{"formula": "clean (111) surface of copper", "case": "dicarbonyl(cyclopentadienyl)(ethyl)ruthenium adsorbed on a full inhibitor layer of aniline (bound by aniline → C6H6N* + ½ H2; 5.4 per nm²), at a gas pressure of 10 Pa, in a 1.48 nm² simulation cell", "xc": "transition-state theory on optB88-vdW//r2SCAN+rVV10", "remark": "not checked against measurements; with estimated vibrations", "log10 of the equilibrium fractional coverage of the molecular (non-dissociated) precursor state at 250 °C, ignoring its reactions": -8.8}
{"formula": "hydroxylated monoclinic ZrO2(-111), with 4.5 bridging OH per nm², carrying the product of Ru(dmbd)(CO)3 → Ru(dmbd)(CO)2* + CO", "case": "H2 adsorbed, 1.33 nm² cell, gas at 10 Pa", "xc": "transition-state theory on rev-vdW-DF2//r2SCAN+rVV10", "remark": "not checked against measurements", "log10 of the equilibrium fractional coverage of the molecular (non-dissociated) precursor state at 250 °C, ignoring its reactions": -8.2}
{"formula": "dried amorphous SiO₂ surface exposing strained Si sites (free OH density 1.4 nm⁻²)", "case": "tetrakis(dimethylamido)hafnium adsorbed on a full inhibitor layer of aniline (bound by aniline → C6H6N* + H*; 1.4 per nm²), at a gas pressure of 10 Pa, in a 1.45 nm² simulation cell", "xc": "transition-state theory on optB88-vdW//r2SCAN+rVV10", "remark": "not checked against measurements; one patch of a glass that a learned potential made; the slab has a lower form; with estimated vibrations", "log10 of the equilibrium fractional coverage of the molecular (non-dissociated) precursor state at 250 °C, ignoring its reactions": -0.1}
{"formula": "bare TiN(100) surface", "case": "(cyclopentadienyl)indium adsorbed on a full inhibitor layer of aniline (bound by aniline → C6H6N* + ½ H2; 4.5 per nm²), at a gas pressure of 10 Pa, in a 1.78 nm² simulation cell", "xc": "transition-state theory on r2SCAN+rVV10", "remark": "not checked against measurements; its electronic state is in doubt; with estimated vibrations", "log10 of the equilibrium fractional coverage of the molecular (non-dissociated) precursor state at 250 °C, ignoring its reactions": -10.1}
{"formula": "distorted bare cubic TaN(100) surface", "case": "bis(acetylacetonato)dioxomolybdenum adsorbed, at a gas pressure of 10 Pa, in a 1.54 nm² simulation cell", "xc": "transition-state theory on r2SCAN+rVV10", "remark": "not checked against measurements; a structure isn't fully relaxed; crowded by its periodic images; the adsorbed molecule has a nearly broken bond; the ideal slab's distortion is peculiar to this cell", "log10 of the equilibrium fractional coverage of the molecular (non-dissociated) precursor state at 250 °C, ignoring its reactions": 0.0}
{"formula": "(110) face of molybdenum with a half monolayer of atomic oxygen adsorbed in threefold hollow positions (2×1 periodicity)", "case": "tetrakis(dimethylamido)hafnium adsorbed on a full inhibitor layer of aniline (bound by aniline → C6H6N* + ½ H2; 3.9 per nm²), at a gas pressure of 10 Pa, in a 1.82 nm² simulation cell", "xc": "transition-state theory on optB88-vdW//r2SCAN+rVV10", "remark": "not checked against measurements; with estimated vibrations", "log10 of the equilibrium fractional coverage of the molecular (non-dissociated) precursor state at 250 °C, ignoring its reactions": -6.7}
{"formula": "clean (110) surface of tungsten", "case": "dimethylbis(methylcyclopentadienyl)hafnium adsorbed on a full inhibitor layer of acetylacetone (enol) (bound by Hacac → C5H7O2* + ½ H2; 2.7 per nm²), at a gas pressure of 10 Pa, in a 1.48 nm² simulation cell", "xc": "transition-state theory on r2SCAN+rVV10", "remark": "not checked against measurements; with estimated vibrations", "log10 of the equilibrium fractional coverage of the molecular (non-dissociated) precursor state at 250 °C, ignoring its reactions": -8.7}
{"formula": "amorphous WO3 with 4.1 OH per nm² (a model of tungsten's native oxide), carrying the product of MoF6 → MoF5* + F*", "case": "H2 adsorbed, 1.46 nm² cell, gas at 10 Pa", "xc": "transition-state theory on r2SCAN+rVV10", "remark": "not checked against measurements; one patch of a glass that a learned potential made; the precursor's own reaction is doubtful", "log10 of the equilibrium fractional coverage of the molecular (non-dissociated) precursor state at 250 °C, ignoring its reactions": -7.9}
{"formula": "hydroxylated h-La₂O₃(0001) with 10.0 OH nm⁻²", "case": "MoO2Cl2 adsorbed on a full inhibitor layer of butanethiol (bound by BuSH + OH* → C4H9S* + H2O; 5.8 per nm²), less one molecule per cell,, at a gas pressure of 10 Pa, in a 1.20 nm² simulation cell", "xc": "transition-state theory on rev-vdW-DF2//r2SCAN+rVV10", "remark": "not checked against measurements; the slab has a lower form; the surface has many forms, and lower ones may exist; with estimated vibrations", "log10 of the equilibrium fractional coverage of the molecular (non-dissociated) precursor state at 400 °C, ignoring its reactions": -9.7}
{"formula": "aminated monoclinic HfO2(001), with 3.8 bridging NH2 and 3.8 bridging OH per nm²", "case": "MoF6 adsorbed, 1.06 nm² cell, gas at 10 Pa", "xc": "transition-state theory on r2SCAN+rVV10", "remark": "not checked against measurements; includes a surface proton's move; the slab has a lower form", "log10 of the equilibrium fractional coverage of the molecular (non-dissociated) precursor state at 250 °C, ignoring its reactions": -0.3}
{"formula": "Si(100)-(2×1), with one H on each dimer atom, carrying the product of Si-H* + Mo(NMe2)4 → Si-Mo(NMe2)3* + HNMe2", "case": "H2 adsorbed, at a gas pressure of 10 Pa, in a 1.18 nm² simulation cell", "xc": "transition-state theory on HSE06-D3(BJ)//r2SCAN+rVV10", "remark": "not checked against measurements; the precursor's own reaction is doubtful", "log10 of the equilibrium fractional coverage of the molecular (non-dissociated) precursor state at 250 °C, ignoring its reactions": -10.4}
{"formula": "Si₀.₅Ge₀.₅(100)-(2×1):H (1 H per dimer atom)", "case": "MoO2Cl2 adsorbed, at a gas pressure of 10 Pa, in a 1.22 nm² simulation cell", "xc": "transition-state theory on r2SCAN+rVV10", "remark": "not checked against measurements; one random arrangement of the alloy", "log10 of the equilibrium fractional coverage of the molecular (non-dissociated) precursor state at 250 °C, ignoring its reactions": -8.9}
{"formula": "clean (0001) surface of ruthenium", "case": "tris(acetylacetonato)ruthenium adsorbed on a full inhibitor layer of (dimethylamino)trimethylsilane (bound by SiMe3(NMe2) → SiC5H14N* + ½ H2; 1.9 per nm²), less one molecule per cell,, at a gas pressure of 10 Pa, in a 1.57 nm² simulation cell", "xc": "transition-state theory on optB88-vdW//r2SCAN+rVV10", "remark": "not checked against measurements; with estimated vibrations", "log10 of the equilibrium fractional coverage of the molecular (non-dissociated) precursor state at 250 °C, ignoring its reactions": -7.5}
{"formula": "hydroxylated w-ZnO(0001) with 5.6 bridging OH nm⁻²", "case": "tetrakis(ethylmethylamido)hafnium adsorbed, at a gas pressure of 10 Pa, in a 1.08 nm² simulation cell", "xc": "transition-state theory on HSE06-D3(BJ)//r2SCAN+rVV10", "remark": "not checked against measurements; includes a rearrangement of the surface; the polar slab has an unscreened field", "log10 of the equilibrium fractional coverage of the molecular (non-dissociated) precursor state at 250 °C, ignoring its reactions": 0.0}
{"formula": "OH-terminated wz-CoO(0001), 5.7 bridge-bonded OH per nm², a model for cobalt's native oxide", "case": "tricarbonyl(trimethylenemethane)ruthenium adsorbed on a full inhibitor layer of 3-hexyne (bound by hexyne + H* → C6H11*; 2.8 per nm²), less one molecule per cell,, at a gas pressure of 10 Pa, in a 1.40 nm² simulation cell", "xc": "transition-state theory on HSE06-D3(BJ)//r2SCAN+rVV10", "remark": "not checked against measurements; with estimated vibrations", "log10 of the equilibrium fractional coverage of the molecular (non-dissociated) precursor state at 250 °C, ignoring its reactions": -8.0}
{"formula": "amorphous TiO2 with 4.1 OH per nm², carrying the product of O-H* + Ru(chd)(CO)3 → O-Ru(CO)3(chd·H)*", "case": "H2 adsorbed, at a gas pressure of 10 Pa, in a 1.46 nm² simulation cell", "xc": "transition-state theory on HSE06-D3(BJ)//r2SCAN+rVV10", "remark": "not checked against measurements; one patch of a glass that a learned potential made", "log10 of the equilibrium fractional coverage of the molecular (non-dissociated) precursor state at 250 °C, ignoring its reactions": -8.2}
{"formula": "bare Co(0001)", "case": "H2 adsorbed on a full inhibitor layer of acetic acid (bound by AcOH → C2H3O2* + ½ H2; 6.8 per nm²), 1.47 nm² cell, gas at 10 Pa", "xc": "transition-state theory on r2SCAN+rVV10", "remark": "this method missed its lab check on layers' densities and losses; includes a rearrangement of the surface", "log10 of the equilibrium fractional coverage of the molecular (non-dissociated) precursor state at 250 °C, ignoring its reactions": -10.9}
{"formula": "clean (111) surface of iridium", "case": "MoO2Cl2 adsorbed on a full inhibitor layer of butanethiol (bound by BuSH → C4H9S* + ½ H2; 5.7 per nm²), at a gas pressure of 10 Pa, in a 1.59 nm² simulation cell", "xc": "transition-state theory on rev-vdW-DF2//r2SCAN+rVV10", "remark": "not checked against measurements; with estimated vibrations", "log10 of the equilibrium fractional coverage of the molecular (non-dissociated) precursor state at 400 °C, ignoring its reactions": -9.6}
{"formula": "4H-SiC(0001) slab with every top-layer silicon atom terminated by one hydrogen atom", "case": "MoCl5 adsorbed, at a gas pressure of 10 Pa, in a 0.98 nm² simulation cell", "xc": "transition-state theory on HSE06-D3(BJ)//r2SCAN+rVV10", "remark": "not checked against measurements; on the hexagonally stacked one of this polytype's two terraces", "log10 of the equilibrium fractional coverage of the molecular (non-dissociated) precursor state at 250 °C, ignoring its reactions": -8.0}
{"formula": "bare Si-Co-Si-terminated CoSi₂(111) surface", "case": "MoCl5 adsorbed on a full inhibitor layer of (dimethylamino)trimethylsilane (bound by SiMe3(NMe2) → SiC5H14N* + H*; 2.7 per nm²), less one molecule per cell,, at a gas pressure of 10 Pa, in a 1.10 nm² simulation cell", "xc": "transition-state theory on r2SCAN+rVV10", "remark": "not checked against measurements; the adsorbed precursor is ionized, so this holds only at about one per cell; with estimated vibrations", "log10 of the equilibrium fractional coverage of the molecular (non-dissociated) precursor state at 400 °C, ignoring its reactions": -3.5}
{"formula": "amorphous MoO₃, OH coverage 4.1 nm⁻² (native MoOx model)", "case": "bis(ethylcyclopentadienyl)ruthenium adsorbed on a full inhibitor layer of bis(dimethylamino)dimethylsilane (bound by SiMe2(NMe2)2 + H* → SiC4H12N* + C2H7N; 2.0 per nm²), less one molecule per cell,, at a gas pressure of 10 Pa, in a 1.46 nm² simulation cell", "xc": "transition-state theory on r2SCAN+rVV10", "remark": "not checked against measurements; one patch of a glass that a learned potential made; the adsorbed precursor is ionized, so this holds only at about one per cell; with estimated vibrations", "log10 of the equilibrium fractional coverage of the molecular (non-dissociated) precursor state at 250 °C, ignoring its reactions": -5.3}
{"formula": "amorphous Al2O3 with 7.2 OH per nm²", "case": "H2 adsorbed on a full inhibitor layer of trimethoxy(phenyl)silane (bound by SiPh(OMe)3 + H* → SiC8H11O2* + CH4O; 1.8 per nm²), 1.11 nm² cell, gas at 10 Pa", "xc": "transition-state theory on HSE06-D3(BJ)//r2SCAN+rVV10", "remark": "r2SCAN+rVV10 missed its lab check on layers' densities and losses; one patch of a glass that a learned potential made; the slab has a lower form", "log10 of the equilibrium fractional coverage of the molecular (non-dissociated) precursor state at 250 °C, ignoring its reactions": -8.4}
{"formula": "amorphous InGaZnO₄ with 6.9 OH/nm²", "case": "tetrakis(ethylmethylamido)hafnium adsorbed, at a gas pressure of 10 Pa, in a 2.33 nm² simulation cell", "xc": "transition-state theory on rev-vdW-DF2//r2SCAN+rVV10", "remark": "not checked against measurements; includes a rearrangement of the surface; one patch of a glass that a learned potential made; the adsorbed molecule has a nearly broken bond; the slab has a lower form", "log10 of the equilibrium fractional coverage of the molecular (non-dissociated) precursor state at 250 °C, ignoring its reactions": 0.0}